Within r²SCAN, tin incorporated on the carbon sublattice (SnC) in 4H-SiC (4H phase, neutral defect on the C h site) is found to have an off-center displacement of Sn of 0.01 Å.